Calculated properties

Within r2SCAN+rVV10, InHf2GeTe2 (space group P63/mmc) is found to have a density of 7.90 g/cm³, an energy above competing phases of 81 meV/atom, a cohesive energy of 4.84 eV/atom and a states at Fermi level of 0.36 per eV per atom.
Within r²SCAN, LaCoO3 (space group P21/m, #11) is found to have a density of 6.39 g/cm³, an energy above competing phases of 39 meV/atom and a cohesive energy of 5.96 eV/atom. When LaCoO3 (perovskite, R-3c) is measured, the density is 7.3 g/cm³ (from unit-cell volume).
Na2Sr3LaCuZn4Si5 (space group R3m, #160) was studied in r2SCAN+rVV10, where its density equals 4.25 g/cm³, its energy above competing phases equals 45 meV/atom, its cohesive energy equals 3.38 eV/atom and its states at Fermi level equals 0.22 per eV per atom.
beta-MnO2 (space group P42/mnm, #136) was studied in r2SCAN+rVV10, where its density equals 5.29 g/cm³, its energy above competing phases equals -101 meV/atom and its cohesive energy equals 5.13 eV/atom. Experimentally, it has a density of 5.03 g/cm³ (pyrolusite, 298 K) and a cohesive energy of 4.4716 eV per atom (tetragonal, 0 K).
Within r²SCAN, Ti8Ga2C4Sb3 (space group R3m, #160) is found to have a density of 5.37 g/cm³, an energy above competing phases of 59 meV/atom, a cohesive energy of 5.50 eV/atom and a states at Fermi level of 0.32 per eV per atom.
Bi3O4I (space group P4/mmm, #123) was studied in r2SCAN+rVV10, where its density equals 8.97 g/cm³, its energy above competing phases equals 8 meV/atom and its cohesive energy equals 3.84 eV/atom.
TiVB2C (space group R3m, #160) was studied in r²SCAN, where its density equals 5.07 g/cm³, its energy above competing phases equals 57 meV/atom, its cohesive energy equals 6.73 eV/atom and its states at Fermi level equals 0.28 per eV per atom.
Within r²SCAN, Ba3PtZrS6 (space group Cc) is found to have a density of 5.06 g/cm³, an energy above competing phases of 30 meV/atom and a cohesive energy of 5.14 eV/atom.
NaCaSbTe3 (space group Imm2, #44) was studied in r2SCAN+rVV10, where its density equals 5.03 g/cm³, its energy above competing phases equals 39 meV/atom and its cohesive energy equals 3.23 eV/atom.
Si12O23 (space group P2) was studied in r²SCAN, where its density equals 2.62 g/cm³, its energy above competing phases equals 38 meV/atom and its cohesive energy equals 6.41 eV/atom.
Within r2SCAN+rVV10, Ba6WO6F6 (space group R-3, #148) is found to have a density of 5.70 g/cm³, an energy above competing phases of 96 meV/atom and a cohesive energy of 5.81 eV/atom.
Within r2SCAN+rVV10, Rb11SbTe4 (space group I4/m, #87) is found to have a density of 3.38 g/cm³, an energy above competing phases of 1 meV/atom and a cohesive energy of 2.39 eV/atom.